Task: estimate the r2SCAN+rVV10 result for C14H30N2O14 in No. 2.
Answer: distance to the next valence band 0.04 eV

Q: What does r2SCAN give for Ba2RhAu3In4 in P-4m2?
A: The formation energy is -0.59 eV per atom.

Q: What does r2SCAN give for Al16Ru7Sc6 in No. 225?
A: The mean Bader charge (Sc) is 1.45 e, the mean Bader charge (Ru) is -4.47 e and the mean Bader charge (Al) is 1.41 e.

Task: estimate the r2SCAN+rVV10 result for C13H10BrN3O in P-1.
Answer: electrons per atom (filled shells, N 2p) 3.5, band centre from the valence band top (filled shells, N 2p) -5.31 eV, electrons per atom (filled shells, Br 4p) 5.0 and band centre from the valence band top (filled shells, Br 4p) -2.62 eV